Calculated properties

formula; case; method; average length of the stretching bonds [Å]
α-cristobalite SiO2(101) with a single-silanol density of 4.9 nm⁻²; band of the Si-O stretch of OH bonded to Al and Si (one mode per cell) at the reacting site before the step Al-O-H* + Hf(NMe2)4 → Al-O-Hf(NMe2)3* + HNMe2 (earlier: AlMe3 monomer binds at O-H and loses Me as CH4, then H2O replaces the grafted group's Me with OH, releasing CH4 (twice)), 1.6 nm² surface cell; DFT (PBEsol); 1.698